According to DFT-r2SCAN, Ge32Se31S (space group Pm-3m) has an E_form of -0.14 eV/atom.
At the an optimally tuned hybrid (PBE-based, with a spin-orbit correction) level, Cs2ZnSnTe4 (space group I-42m) shows a min. direct gap minus E_g (optimally tuned hybrid DFT) of 0.72 eV.
According to DFT (LDA), MgGa2GeN4 (space group I-42m) has a density of 5.41 g cm⁻³ and an energy relative to the most stable decomposition products of 22 meV per atom.
At the r2SCAN+U, scaled to measurement level, CdHCl3 (space group P2_1/m) shows a photoluminescence (PL) emission energy of divalent manganese from r2SCAN with a Hubbard U correction of 1.79 eV.
At the DFT-r2SCAN level, Pr3TlN (space group Pm-3m) shows a shear modulus μ of 53 GPa and a Young's modulus of elasticity of 130 GPa.
At the DFT-r2SCAN level, the (001) surface of Ge2BAs (space group I-42d) (remark: may be polar) shows a surface energy per unit area of 1.28 J/m².
According to DFT-r2SCAN, TiNb2N (space group P4/nmm) has a cell volume per atom of 14.1 Å^3/atom.
According to DFT-r2SCAN, WRu2 (space group I41/amd) has an E_form of 0.01 eV/atom.